At the r2SCAN level, the O atom (of those within 4 Å) whose 1s level changes most at interstitial H (charge -1) in InGaZnO4 in the amorphous state (remark: such values missed their lab check; a learned potential made the glass; some sites aren't minima in HSE06; some sites include a lasting rearrangement of the glass; most sites probably have a lower form) shows a size of the quadrupole coupling C_Q of ¹⁷O (mean over 63 sites) of 3.55 MHz, a size of the quadrupole coupling C_Q of ¹⁷O (lowest of 63 sites) of 1.09 MHz, a size of the quadrupole coupling C_Q of ¹⁷O (highest of 63 sites) of 6.10 MHz, a scatter (1σ) of the size of the quadrupole coupling C_Q of ¹⁷O (over 63 sites) of 1.34 MHz, a size of the quadrupole coupling C_Q of ¹⁷O (mean over the 3 sites where it's bonded to 2 Ga and 1 Zn) of 5.25 MHz and a size of the quadrupole coupling C_Q of ¹⁷O (mean over the 4 sites where it's bonded to 1 Ga and 2 Zn) of 3.75 MHz.